In8TiSi7O28 (Cm), no spin by B3LYP → calculated energy gap 4.81 eV
(100)-oriented Ga3In2O12Y3 garnet surface by DFT-r2SCAN (remark: may be polar) → E_surf 2.02 J/m2
MnP-type IrSi by DFT-r2SCAN → density ρ 12.95 g cm⁻³, E_hull (compound itself excluded from the hull) -28 meV atom⁻¹, energy of cohesion 6.63 eV atom⁻¹, electronic density of states at the Fermi level N(E_F) 0.35 per eV per atom; vs observed: density 13.067 g/cm³ (MnP type, X-ray density)
Cu3Pb (Pmmn) by DFT-r2SCAN → bulk modulus B 81 GPa
IrMoTi2 (Fm-3m, #225) by DFT (LDA) → volume 14.4 A^3/atom
InAl3Sb4 (P-43m) by DFT-r2SCAN → volume 30.8 A^3/atom
Er6Ga2In (Immm, #71) by DFT-r2SCAN → bulk modulus B 61 GPa
BaO3V (P1, #1) by r²SCAN+U → bulk modulus B 121 GPa
AlRb6Sb3 (P2_1/m, #11), neutral aluminum-site vacancy, Al-rich chemical potentials by r²SCAN+rVV10 → ΔE_f 1.91 eV
NaCuTiS3 (Pnma), (011) surface by DFT-r2SCAN → E_surf 0.46 J/m2
Cu4IS3 (P3m1, #156) by r²SCAN+rVV10 → net magnetic moment μ 0.00 Bohr magnetons per atom
BaBi2Cd (I4/mmm, #139) by DFT-r2SCAN → E_f -0.66 eV atom⁻¹